[HSE] Yb-doped wurtzite AlN with Yb on 8.33% of cation sites, fully relaxed, single Al44Yb4N48 SQS, single domain (remark: the same calculation in r2SCAN+rVV10 missed its lab check): d33 piezoelectric coefficient = 7.6 pm/V, d31 piezoelectric coefficient = -3.1 pm/V, d15 piezoelectric coefficient = -2.8 pm/V, effective piezoelectric coefficient d33,f of a clamped film along c = 5.35 pm/V
[DFT-LDA] polar Pca2₁ phase of ZrO2 with 6.25 cat.% Ba and 6.25 cat.% W, zero stress, single Zr28Ba2W2O64 SQS, single domain, axis 1 ∥ long axis, axis 3 ∥ P (fluorite reference) (remark: not checked against measurements; uncertain, as one strain is very soft; functionals disagree widely): d33 piezoelectric coefficient = -7.3 pm/V
[HSE] polar orthorhombic (Pca21) Hf0.5Zr0.5O2 with Si on 3.12% of the cation sites, zero stress, single Zr16Hf15SiO64 SQS, single domain, axis 1 ∥ long axis, axis 3 ∥ P (fluorite reference) (remark: not checked against measurements): d33 piezoelectric coefficient = -1.0 pm/V, d31 piezoelectric coefficient = -4.3 pm/V, d32 piezoelectric coefficient = -2.0 pm/V, d15 piezoelectric coefficient = -3.0 pm/V, d24 piezoelectric coefficient = 7.2 pm/V, effective piezoelectric coefficient d33,f of a clamped film along c = -2.86 pm/V
[HSE] Na-In co-doped wurtzite ZnO with 4.17% Na and 4.17% In on the cation sites, fully relaxed, single Zn44Na2In2O48 SQS, single domain (remark: the same calculation in r2SCAN+rVV10 missed its lab check): d33 piezoelectric coefficient = 11.8 pm/V, d31 piezoelectric coefficient = -5.5 pm/V, d15 piezoelectric coefficient = -10.5 pm/V, effective piezoelectric coefficient d33,f of a clamped film along c = 6.24 pm/V
[r²SCAN] wurtzite ZnO with Be on 8.33% of the cation sites, stress-free, one quasi-random Zn44Be4O48 cell, single domain (remark: the same calculation in r2SCAN+rVV10 missed its lab check): d33 piezoelectric coefficient = 10.2 pm/V, d31 piezoelectric coefficient = -5.1 pm/V, d15 piezoelectric coefficient = -11.3 pm/V, effective piezoelectric coefficient d33,f of a clamped film along c = 5.24 pm/V
[HSE] polar Pca2₁ phase of ZrO2 with 3.12 cat.% Ge and 3.12 cat.% Ti, zero stress, single Zr30GeTiO64 SQS, single domain, axis 1 ∥ long axis, axis 3 ∥ P (fluorite reference) (remark: not checked against measurements): d33 piezoelectric coefficient = -1.8 pm/V, d31 piezoelectric coefficient = -9.1 pm/V, d32 piezoelectric coefficient = -2.4 pm/V, d15 piezoelectric coefficient = -9.3 pm/V, d24 piezoelectric coefficient = 9.7 pm/V, effective piezoelectric coefficient d33,f of a clamped film along c = -4.35 pm/V
[r2SCAN+rVV10] Zn-Sn co-doped wurtzite AlN with 25% Zn and 25% Sn on the cation sites, fully relaxed, single Al24Zn12Sn12N48 SQS, single domain (remark: this method missed its lab check): d33 piezoelectric coefficient = 6.0 pm/V, d31 piezoelectric coefficient = -2.7 pm/V, d15 piezoelectric coefficient = -4.8 pm/V, effective piezoelectric coefficient d33,f of a clamped film along c = 4.27 pm/V
[r2SCAN+rVV10] Er-doped wurtzite AlN with Er on 4.17% of cation sites, fully relaxed, single Al46Er2N48 SQS, single domain (remark: this method missed its lab check): d33 piezoelectric coefficient = 6.0 pm/V, d31 piezoelectric coefficient = -2.5 pm/V, d15 piezoelectric coefficient = -2.9 pm/V, effective piezoelectric coefficient d33,f of a clamped film along c = 4.41 pm/V
[r²SCAN] B-doped wurtzite GaN with B on 6.25% of cation sites, fully relaxed, single Ga45B3N48 SQS, single domain (remark: the same calculation in r2SCAN+rVV10 missed its lab check): d33 piezoelectric coefficient = 2.0 pm/V, d31 piezoelectric coefficient = -1.1 pm/V, d15 piezoelectric coefficient = -2.3 pm/V, effective piezoelectric coefficient d33,f of a clamped film along c = 1.51 pm/V
[GGA-PBEsol] Sr-Sn co-doped wurtzite AlN with 8.33% Sr and 8.33% Sn on the cation sites, fully relaxed, single Al40Sr4Sn4N48 SQS, single domain (remark: the same calculation in r2SCAN+rVV10 missed its lab check): d33 piezoelectric coefficient = 6.9 pm/V, d31 piezoelectric coefficient = -3.0 pm/V, d15 piezoelectric coefficient = -4.9 pm/V, effective piezoelectric coefficient d33,f of a clamped film along c = 4.75 pm/V
[DFT-LDA] polar Pca2₁ phase of HfO2 with 3.12 cat.% Ba and compensating vacancies on 1.56% of O sites, zero stress, single Hf31BaO63 SQS, single domain, axis 1 ∥ long axis, axis 3 ∥ P (fluorite reference) (remark: not checked against measurements): d33 piezoelectric coefficient = -2.7 pm/V, d31 piezoelectric coefficient = -1.3 pm/V, d32 piezoelectric coefficient = -2.7 pm/V, d15 piezoelectric coefficient = -1.8 pm/V, d24 piezoelectric coefficient = 6.7 pm/V, effective piezoelectric coefficient d33,f of a clamped film along c = -4.02 pm/V
[HSE] Ti-substituted wurtzite GaN (cation-site fraction 12.5%) with compensating cation vacancies (cation-site fraction 4.17%), fully relaxed, single Ga40Ti6N48 SQS, single domain (remark: the same calculation in r2SCAN+rVV10 missed its lab check): d33 piezoelectric coefficient = 3.8 pm/V, d31 piezoelectric coefficient = -1.5 pm/V, d15 piezoelectric coefficient = -2.6 pm/V, effective piezoelectric coefficient d33,f of a clamped film along c = 2.88 pm/V
[GGA-PBEsol] La–Sc co-doped polar o-phase HfO2 (Pca2_1) with La on 3.12% and Sc on 3.12% of cation sites, compensated by vacancies on 1.56% of O sites, zero stress, single Hf30LaScO63 SQS, single domain, axis 1 ∥ long axis, axis 3 ∥ P (fluorite reference) (remark: not checked against measurements): d33 piezoelectric coefficient = -2.2 pm/V, d31 piezoelectric coefficient = -2.2 pm/V, d32 piezoelectric coefficient = -2.6 pm/V, d15 piezoelectric coefficient = -2.7 pm/V, d24 piezoelectric coefficient = 6.9 pm/V, effective piezoelectric coefficient d33,f of a clamped film along c = -3.68 pm/V
[r2SCAN+rVV10] Zn-Hf co-doped wurtzite Al0.67Sc0.33N with 8.33% Zn and 8.33% Hf on the cation sites, fully relaxed, single Al24Sc16Hf4Zn4N48 SQS, single domain (remark: this method missed its lab check; uncertain, as one strain is very soft; functionals disagree widely): d33 piezoelectric coefficient = 47.0 pm/V
[r2SCAN+rVV10] ferroelectric orthorhombic (Pca2_1) Hf0.25Zr0.75O2 with 3.12% uncompensated oxygen vacancies (per O site), zero stress, single Zr24Hf8O62 SQS, single domain, axis 1 ∥ long axis, axis 3 ∥ P (fluorite reference) (remark: not checked against measurements): d33 piezoelectric coefficient = -4.2 pm/V, d31 piezoelectric coefficient = -1.7 pm/V, d32 piezoelectric coefficient = -2.5 pm/V, d15 piezoelectric coefficient = -2.6 pm/V, d24 piezoelectric coefficient = 7.7 pm/V, effective piezoelectric coefficient d33,f of a clamped film along c = -5.63 pm/V
[GGA-PBEsol] polar Pca2₁ phase of ZrO2 with 6.25 cat.% Dy and compensating vacancies on 1.56% of O sites, zero stress, single Zr30Dy2O63 SQS, single domain, axis 1 ∥ long axis, axis 3 ∥ P (fluorite reference) (remark: not checked against measurements): d33 piezoelectric coefficient = -2.5 pm/V, d31 piezoelectric coefficient = -1.2 pm/V, d32 piezoelectric coefficient = -3.3 pm/V, d15 piezoelectric coefficient = -2.5 pm/V, d24 piezoelectric coefficient = 9.9 pm/V, effective piezoelectric coefficient d33,f of a clamped film along c = -4.01 pm/V
[r2SCAN+rVV10] polar Pca21 HfO2 containing 12.5 Y atoms per 100 cation sites and 3.12 compensating vacancies per 100 O sites (dopants successively filling adjacent cation sheets normal to [001]), cell and ions relaxed to zero stress, Hf28Y4O62 cell, single-domain state, 1 along the long axis, 3 along P measured from the fluorite phase (remark: not checked against measurements; a more distorted form of the stress-free polar phase is lower): d33 piezoelectric coefficient = -1.9 pm/V, d31 piezoelectric coefficient = -1.7 pm/V, d32 piezoelectric coefficient = -1.4 pm/V, d15 piezoelectric coefficient = -0.6 pm/V, d24 piezoelectric coefficient = 6.6 pm/V, effective piezoelectric coefficient d33,f of a clamped film along c = -2.90 pm/V
[DFT-LDA] Gd–Ce co-doped polar o-phase HfO2 (Pca2_1) with Gd on 6.25% and Ce on 3.12% of cation sites, compensated by vacancies on 1.56% of O sites, zero stress, single Hf29Gd2CeO63 SQS, single domain, axis 1 ∥ long axis, axis 3 ∥ P (fluorite reference) (remark: not checked against measurements): d33 piezoelectric coefficient = -2.7 pm/V, d31 piezoelectric coefficient = -0.4 pm/V, d32 piezoelectric coefficient = -2.4 pm/V, d15 piezoelectric coefficient = -0.6 pm/V, d24 piezoelectric coefficient = 8.2 pm/V, effective piezoelectric coefficient d33,f of a clamped film along c = -3.67 pm/V
[DFT-LDA] Li-In co-doped wurtzite ZnO with 25% Li and 25% In on the cation sites, fully relaxed, single Zn24Li12In12O48 SQS, single domain (remark: the same calculation in r2SCAN+rVV10 missed its lab check; the gap is narrow, which makes responses unsure): d33 piezoelectric coefficient = 44.3 pm/V, d31 piezoelectric coefficient = -18.3 pm/V, d15 piezoelectric coefficient = -15.4 pm/V, effective piezoelectric coefficient d33,f of a clamped film along c = 16.52 pm/V
[r2SCAN+rVV10] Ca-Ge co-doped wurtzite GaN with 8.33% Ca and 8.33% Ge on the cation sites, fully relaxed, single Ga40Ca4Ge4N48 SQS, single domain (remark: this method missed its lab check): d33 piezoelectric coefficient = 3.5 pm/V, d31 piezoelectric coefficient = -1.7 pm/V, d15 piezoelectric coefficient = -4.2 pm/V, effective piezoelectric coefficient d33,f of a clamped film along c = 2.42 pm/V
[GGA-PBEsol] Mo-doped polar orthorhombic (Pca2_1) HfO2 with Mo on 12.5% of the cation sites and compensating vacancies on 6.25% of the cation sites, zero stress, single Hf26Mo4O64 SQS, single domain, axis 1 ∥ long axis, axis 3 ∥ P (fluorite reference) (remark: not checked against measurements; uncertain, as one strain is very soft; functionals disagree widely): d33 piezoelectric coefficient = -3.1 pm/V
[r2SCAN+rVV10] Yb-doped wurtzite GaN with Yb on 33.3% of cation sites, fully relaxed, single Ga32Yb16N48 SQS, single domain (remark: this method missed its lab check): d33 piezoelectric coefficient = 15.6 pm/V, d31 piezoelectric coefficient = -6.5 pm/V, d15 piezoelectric coefficient = -4.6 pm/V, effective piezoelectric coefficient d33,f of a clamped film along c = 8.44 pm/V
[r2SCAN+rVV10] polar orthorhombic (Pca21) Hf0.5Zr0.5O2 with Ti on 3.12% of the cation sites, zero stress, single Zr16Hf15TiO64 SQS, single domain, axis 1 ∥ long axis, axis 3 ∥ P (fluorite reference) (remark: not checked against measurements): d33 piezoelectric coefficient = -2.5 pm/V, d31 piezoelectric coefficient = -3.7 pm/V, d32 piezoelectric coefficient = -2.6 pm/V, d15 piezoelectric coefficient = -3.8 pm/V, d24 piezoelectric coefficient = 7.5 pm/V, effective piezoelectric coefficient d33,f of a clamped film along c = -4.32 pm/V
[HSE] La–Ti co-doped polar o-phase Hf0.5Zr0.5O2 (Pca2_1) with La on 6.25% and Ti on 3.12% of cation sites, compensated by vacancies on 1.56% of O sites, zero stress, single Zr15Hf14La2TiO63 SQS, single domain, axis 1 ∥ long axis, axis 3 ∥ P (fluorite reference) (remark: not checked against measurements): d33 piezoelectric coefficient = -2.0 pm/V, d31 piezoelectric coefficient = -7.2 pm/V, d32 piezoelectric coefficient = -2.2 pm/V, d15 piezoelectric coefficient = -7.6 pm/V, d24 piezoelectric coefficient = 6.3 pm/V, effective piezoelectric coefficient d33,f of a clamped film along c = -4.19 pm/V
[HSE] La-doped wurtzite GaN with La on 4.17% of cation sites, fully relaxed, single Ga46La2N48 SQS, single domain (remark: the same calculation in r2SCAN+rVV10 missed its lab check): d33 piezoelectric coefficient = 3.1 pm/V, d31 piezoelectric coefficient = -1.6 pm/V, d15 piezoelectric coefficient = -3.8 pm/V, effective piezoelectric coefficient d33,f of a clamped film along c = 2.26 pm/V
[DFT-LDA] Sr-Hf co-doped wurtzite GaN with 25% Sr and 25% Hf on the cation sites, fully relaxed, single Ga24Sr12Hf12N48 SQS, single domain (remark: the same calculation in r2SCAN+rVV10 missed its lab check; uncertain, as one strain is very soft): d33 piezoelectric coefficient = 22.0 pm/V, d31 piezoelectric coefficient = -8.2 pm/V, d15 piezoelectric coefficient = -5.7 pm/V
[r²SCAN] Nb-doped polar orthorhombic (Pca2_1) Hf0.5Zr0.5O2 with Nb on 12.5% of the cation sites and compensating vacancies on 3.12% of the cation sites, zero stress, single Zr14Hf13Nb4O64 SQS, single domain, axis 1 ∥ long axis, axis 3 ∥ P (fluorite reference) (remark: not checked against measurements): d33 piezoelectric coefficient = -2.1 pm/V, d31 piezoelectric coefficient = -9.7 pm/V, d32 piezoelectric coefficient = -3.8 pm/V, d15 piezoelectric coefficient = -5.8 pm/V, d24 piezoelectric coefficient = 5.8 pm/V, effective piezoelectric coefficient d33,f of a clamped film along c = -5.21 pm/V
[DFT-LDA] polar orthorhombic (Pca21) HfO2 with Er on 6.25% of the cation sites and compensating vacancies on 1.56% of the O sites, stress-free, one quasi-random Hf30Er2O63 cell, single domain, axis 1 the long one and 3 along the polarization as counted from fluorite (remark: not checked against measurements): d33 piezoelectric coefficient = -2.6 pm/V, d31 piezoelectric coefficient = -0.8 pm/V, d32 piezoelectric coefficient = -2.0 pm/V, d15 piezoelectric coefficient = -1.2 pm/V, d24 piezoelectric coefficient = 7.6 pm/V, effective piezoelectric coefficient d33,f of a clamped film along c = -3.55 pm/V
[DFT-LDA] polar Pca2₁ ZrO2 with cation-site Al and anion-site F fractions of 6.25% and 3.12% respectively, zero stress, single Zr30Al2O62F2 SQS, single domain, axis 1 ∥ long axis, axis 3 ∥ P (fluorite reference) (remark: not checked against measurements): d33 piezoelectric coefficient = -4.2 pm/V, d31 piezoelectric coefficient = -3.4 pm/V, d32 piezoelectric coefficient = -1.6 pm/V, d15 piezoelectric coefficient = -12.5 pm/V, d24 piezoelectric coefficient = 7.8 pm/V, effective piezoelectric coefficient d33,f of a clamped film along c = -5.73 pm/V
[GGA-PBEsol] polar orthorhombic (Pca21) HfO2 with Zr on 75% of the cation sites, with the dopants filling adjacent cation planes in turn, normal to the polar phase's a axis, stress-free, Zr24Hf8O64 cell, single domain, axis 1 the long one and 3 along the polarization as counted from fluorite (remark: not checked against measurements): d33 piezoelectric coefficient = -2.4 pm/V, d31 piezoelectric coefficient = -2.3 pm/V, d32 piezoelectric coefficient = -2.7 pm/V, d15 piezoelectric coefficient = -2.9 pm/V, d24 piezoelectric coefficient = 8.9 pm/V, effective piezoelectric coefficient d33,f of a clamped film along c = -4.07 pm/V
[DFT-LDA] In-doped wurtzite AlN with In on 4.17% of cation sites, fully relaxed, single Al46In2N48 SQS, single domain (remark: the same calculation in r2SCAN+rVV10 missed its lab check): d33 piezoelectric coefficient = 5.8 pm/V, d31 piezoelectric coefficient = -2.5 pm/V, d15 piezoelectric coefficient = -3.4 pm/V, effective piezoelectric coefficient d33,f of a clamped film along c = 4.33 pm/V
[HSE] polar Pca2₁ phase of ZrO2 with 6.25 cat.% Zn and compensating vacancies on 3.12% of O sites, zero stress, single Zr30Zn2O62 SQS, single domain, axis 1 ∥ long axis, axis 3 ∥ P (fluorite reference) (remark: not checked against measurements): d33 piezoelectric coefficient = -0.6 pm/V, d31 piezoelectric coefficient = -3.5 pm/V, d32 piezoelectric coefficient = -2.7 pm/V, d15 piezoelectric coefficient = -1.8 pm/V, d24 piezoelectric coefficient = 10.3 pm/V, effective piezoelectric coefficient d33,f of a clamped film along c = -2.29 pm/V